Simulation summary

We ran PBE0-D3(BJ)/SMD//B3LYP-D4 on Si–O bond rupture by aqueous HF2⁻ attack on borosilicate glass modeled as the SiF3–OB(OH)3⁻ cluster (3 extra explicit H2O, [etchant] = 1 M, associative pathway) (remark: this method missed its lab check; continuum solvation is poor at so high a charge) and found that its Gibbs free energy change for forming the third intermediate (adduct) from the isolated reactants at 25 °C is 0.5 kJ mol⁻¹, its Gibbs free energy change at 25 °C on going from the separated reactants to transition state 4 (breaking of the Si-O bond) is 21.1 kJ mol⁻¹ and its ΔGPC relative to isolated reactants (T = 25 °C) is -20.1 kJ mol⁻¹.

When the aqueous cleavage of the Si-N bond of SiF2-NH in the ring SiF2NH(SiH2NH)2 (a cluster model of silicon nitride) by F⁻ (3 extra explicit H2O, [etchant] = 1 M, associative pathway) is calculated with r2SCAN-D4/SMD//B3LYP-D4 (remark: this method missed its lab check), the Gibbs free energy change for forming the third intermediate (adduct) from the isolated reactants at 25 °C is -2.4 kJ mol⁻¹, the Gibbs free energy change at 25 °C on going from the separated reactants to transition state 4 (breaking of the Si-N bond) is 0.6 kJ mol⁻¹ and the ΔGPC relative to isolated reactants (T = 25 °C) is -48.3 kJ mol⁻¹.

When the aqueous cleavage of the Si-N bond of Si(NH2)3-NHSiH3 (a cluster model of silicon nitride) by water (helped by ethylenediamine) (3 further explicit waters, etchant at 1 mol/L, associative path) is calculated with r2SCAN-D4/SMD//B3LYP-D4 (remark: this method missed its lab check), the Gibbs free energy change for forming the third intermediate (adduct) from the isolated reactants at 25 °C is -10.2 kJ mol⁻¹, the free energy of the H-transfer transition state TS4 relative to the isolated reactants at 25 °C is 44.4 kJ mol⁻¹, the ΔG of adduct intermediate IM4 with respect to the separate reactants at 25 °C is 41.0 kJ mol⁻¹, the relative free energy ΔG of the adduct IM5 at 25 °C (separated reactants taken as zero) is 18.7 kJ mol⁻¹, the free-energy change at 25 °C on going from the separated reactants to the sixth transition state (cleavage of the Si-N bond) is 29.3 kJ mol⁻¹ and the ΔGPC relative to isolated reactants (T = 25 °C) is -20.4 kJ mol⁻¹.

We ran ωB97M-V/C-PCM//B3LYP-D4 on the aqueous cleavage of the Si-N bond of Si(CH3)(NH2)2-NHSiH3 (a cluster model of SiCN) by HF (3 further explicit waters, etchant at 1 mol/L, associative path) (remark: this method missed its lab check) and found that its Gibbs free energy change for forming the third intermediate (adduct) from the isolated reactants at 25 °C is -37.9 kJ mol⁻¹, its free energy of the fourth transition state (forming the Si–F bond) with respect to the isolated reactants at 25 °C is -2.6 kJ mol⁻¹, its ΔG of adduct intermediate IM4 with respect to the separate reactants at 25 °C is -37.2 kJ mol⁻¹, its relative free energy ΔG of the adduct IM5 at 25 °C (separated reactants taken as zero) is 13.7 kJ mol⁻¹, its Gibbs energy of the sixth transition state relative to the separated reactants (H transfer, 25 °C) is 11.9 kJ/mol and its Gibbs free energy of intermediate 6 (adduct) relative to the separated reactants at 25 °C is -0.8 kJ mol⁻¹.

We ran ωB97M-V/SMD//B3LYP-D4 on H3PO4-assisted hydrolysis of the Si–N bond in the silicon nitride cluster model Si(NH2)F2-NH2 in aqueous solution (3 extra explicit H2O, [etchant] = 1 M, associative pathway) (remark: this method missed its lab check) and found that its Gibbs free energy change for forming the third intermediate (adduct) from the isolated reactants at 25 °C is -79.2 kJ mol⁻¹, its ΔG of adduct intermediate IM4 with respect to the separate reactants at 25 °C is -92.0 kJ mol⁻¹, its relative free energy ΔG of the Si–O bond-breaking transition state TS5 at 25 °C (separated reactants taken as zero) is -35.8 kJ mol⁻¹, its relative free energy ΔG of the adduct IM5 at 25 °C (separated reactants taken as zero) is -52.1 kJ mol⁻¹, its Gibbs energy of the sixth transition state relative to the separated reactants (Si-O forms and H transfer, 25 °C) is -34.1 kJ/mol and its Gibbs free energy of intermediate 6 (adduct) relative to the separated reactants at 25 °C is -83.3 kJ mol⁻¹.

We ran ωB97M-V/SMD//B3LYP-D4 on the aqueous cleavage of the Si-N bond of SiH2(NH2)-NHSiH3 (a cluster model of hydrogen-rich nitride or polysilazane) by F⁻ (3 further explicit waters, etchant at 1 mol/L, associative path) (remark: this method missed its lab check) and found that its Gibbs free energy change for forming the third intermediate (adduct) from the isolated reactants at 25 °C is 29.6 kJ mol⁻¹, its free energy of the H-transfer transition state TS4 relative to the isolated reactants at 25 °C is 50.6 kJ mol⁻¹, its ΔG of adduct intermediate IM4 with respect to the separate reactants at 25 °C is 42.8 kJ mol⁻¹, its relative free energy ΔG of the Si–N bond-breaking transition state TS5 at 25 °C (separated reactants taken as zero) is 44.1 kJ mol⁻¹ and its ΔGPC relative to isolated reactants (T = 25 °C) is -3.3 kJ mol⁻¹.

We ran r2SCAN-D4/SMD//B3LYP-D4 on the aqueous cleavage of the B-N bond of B(OH)2-NHBH2 (a cluster model of boron nitride) by H3PO4 (3 extra explicit H2O, [etchant] = 1 M, associative pathway) (remark: this method missed its lab check) and found that its Gibbs free energy change for forming the third intermediate (adduct) from the isolated reactants at 25 °C is 50.0 kJ mol⁻¹, its G(TS4) − G(separated reactants) for B–N cleavage with H transfer at 25 °C is 64.1 kJ mol⁻¹ and its ΔGPC relative to isolated reactants (T = 25 °C) is 0.5 kJ mol⁻¹.

We ran ωB97M-V/SMD//B3LYP-D4 on Si–N bond rupture upon H3PO4 attack on the silicon nitride model compound Si(NH2)3-N(SiH3)2 in aqueous media (3 extra explicit H2O, [etchant] = 1 M, associative pathway) (remark: this method missed its lab check) and found that its Gibbs free energy change for forming the third intermediate (adduct) from the isolated reactants at 25 °C is -22.6 kJ mol⁻¹, its Gibbs energy of the fourth transition state relative to the separated reactants (Si-O forms and H transfer, 25 °C) is -6.1 kJ/mol, its ΔG of adduct intermediate IM4 with respect to the separate reactants at 25 °C is -99.9 kJ mol⁻¹, its TS5 Gibbs energy minus the sum of the isolated reactant Gibbs energies (2 H transfers, T = 25 °C) is -26.8 kJ mol⁻¹, its relative free energy ΔG of the adduct IM5 at 25 °C (separated reactants taken as zero) is -45.4 kJ mol⁻¹ and its free-energy change at 25 °C on going from the separated reactants to the sixth transition state (cleavage of the Si-N bond) is -35.6 kJ mol⁻¹.

When the Si-N hydrolysis reaction, assisted by H2PO4⁻, in aqueous etching of silicon nitride (modeled as a Si(NH2)3-NHSiH3 cluster) (3 extra explicit H2O, [etchant] = 1 M, associative pathway) is calculated with ωB97M-V/SMD//B3LYP-D4 (remark: this method missed its lab check), the Gibbs free energy change for forming the third intermediate (adduct) from the isolated reactants at 25 °C is -14.8 kJ mol⁻¹, the Gibbs free energy change at 25 °C on going from the separated reactants to transition state 4 (breaking of the Si-N bond) is -1.2 kJ mol⁻¹ and the ΔGPC relative to isolated reactants (T = 25 °C) is -15.7 kJ mol⁻¹.

When Si-O acid hydrolysis of Si(NHSiH3)2(OH)-OSiH3 (SiON cluster model) by H3O⁺(aq) (3 extra explicit H2O, [etchant] = 1 M, associative pathway) is calculated with PBE0-D3(BJ)/SMD//B3LYP-D4 (remark: this method missed its lab check), the Gibbs free energy change for forming the third intermediate (adduct) from the isolated reactants at 25 °C is 36.7 kJ mol⁻¹, the G_rel of the 4th TS (2 hydrogen transfers, 25 °C, zero at separated reactants) is 56.8 kJ mol⁻¹, the ΔG of adduct intermediate IM4 with respect to the separate reactants at 25 °C is 52.1 kJ mol⁻¹, the relative free energy ΔG of the Si–O bond-breaking transition state TS5 at 25 °C (separated reactants taken as zero) is 65.8 kJ mol⁻¹ and the ΔGPC relative to isolated reactants (T = 25 °C) is 15.5 kJ mol⁻¹.

We ran ωB97M-V/C-PCM//B3LYP-D4 on aqueous-phase In–As bond scission in the InAs cluster model In(OH)2(H2O)-AsH2 by CH3COOH (microsolvated by 3 extra waters, 1 mol/L etchant, metal binds the entering ligand first) (remark: this method missed its lab check; includes the metal's uptake of water; the metal may hold too few waters) and found that its ΔG(separated reactants → Int3, 25 °C) with the bond unbroken and a new metal-bound group other than H₂O is 9.5 kJ mol⁻¹ and its ΔGPC relative to isolated reactants (T = 25 °C) is -9.5 kJ mol⁻¹.

We ran LC-ωPBE-D3(BJ)/SMD//B3LYP-D4 on the aqueous cleavage of the Si-N bond of Si(NH2)2(OH)-NHSiH3 (a cluster model of silicon nitride) by HCl (3 further explicit waters, etchant at 1 mol/L, its parts already together, associative path) (remark: this method missed its lab check) and found that its Gibbs free energy change for forming the third intermediate (adduct) from the isolated reactants at 25 °C is 0.3 kJ mol⁻¹, its Gibbs energy of the fourth transition state relative to the separated reactants (Si-N breaks and Si-Cl breaks, 25 °C) is 14.6 kJ/mol and its ΔGPC relative to isolated reactants (T = 25 °C) is -43.8 kJ mol⁻¹.

When the aqueous cleavage of the Ge-O bond of Ge(OH)F2-OGe(OH)3 (a cluster model of GeO2) by HCl (3 further explicit waters, etchant at 1 mol/L, its parts already together, associative path) is calculated with ωB97M-V/SMD//B3LYP-D4 (remark: this method missed its lab check), the Gibbs free energy change for forming the third intermediate (adduct) from the isolated reactants at 25 °C is -6.2 kJ mol⁻¹, the Gibbs free energy change at 25 °C on going from the separated reactants to transition state 4 (breaking of the Ge-O bond) is 7.4 kJ mol⁻¹ and the ΔGPC relative to isolated reactants (T = 25 °C) is -4.8 kJ mol⁻¹.

When the breaking of the Si-N bond of the SiN_x model cluster Si(NH2)2(OH)-N(SiH3)2 by the HF/H3O⁺ pair in water (3 additional explicit water molecules, 1 M preassociated etchant, associative pathway) is calculated with r2SCAN-D4/SMD//B3LYP-D4 (remark: this method missed its lab check), the Gibbs free energy change for forming the third intermediate (adduct) from the isolated reactants at 25 °C is -97.7 kJ mol⁻¹, the ΔG of adduct intermediate IM4 with respect to the separate reactants at 25 °C is -92.1 kJ mol⁻¹, the TS5 Gibbs energy minus the sum of the isolated reactant Gibbs energies (2 H transfers, T = 25 °C) is -65.7 kJ mol⁻¹, the relative free energy ΔG of the adduct IM5 at 25 °C (separated reactants taken as zero) is -99.5 kJ mol⁻¹, the free-energy change at 25 °C on going from the separated reactants to the sixth transition state (cleavage of the Si-N bond) is -85.1 kJ mol⁻¹ and the ΔGPC relative to isolated reactants (T = 25 °C) is -139.7 kJ mol⁻¹.

When aqueous Si-N acid hydrolysis of Si(NH2)2F-NHSiH3 (SiN cluster model) with H3O⁺ (2 extra explicit H2O, [etchant] = 1 M, associative pathway) is calculated with PBE0-D3(BJ)/SMD//B3LYP-D4 (remark: this method missed its lab check), the Gibbs free energy change for forming the third intermediate (adduct) from the isolated reactants at 25 °C is -56.2 kJ mol⁻¹, the G_rel of the 4th TS (2 hydrogen transfers, 25 °C, zero at separated reactants) is -40.9 kJ mol⁻¹, the ΔG of adduct intermediate IM4 with respect to the separate reactants at 25 °C is -101.6 kJ mol⁻¹, the relative free energy ΔG of the Si–N bond-breaking transition state TS5 at 25 °C (separated reactants taken as zero) is -82.4 kJ mol⁻¹ and the ΔGPC relative to isolated reactants (T = 25 °C) is -118.2 kJ mol⁻¹.

When Si-N bond breaking in silicon nitride (modeled by the cluster Si(NH2)3-N(SiH3)2) by an aqueous F⁻/NH4⁺ etchant (3 additional explicit water molecules, 1 M preassociated etchant, associative pathway) is calculated with r2SCAN-D4/SMD//B3LYP-D4 (remark: this method missed its lab check), the Gibbs free energy change for forming the third intermediate (adduct) from the isolated reactants at 25 °C is -26.2 kJ mol⁻¹, the Gibbs free energy change at 25 °C on going from the separated reactants to transition state 4 (breaking of the Si-N bond) is 35.5 kJ mol⁻¹ and the ΔGPC relative to isolated reactants (T = 25 °C) is -50.9 kJ mol⁻¹.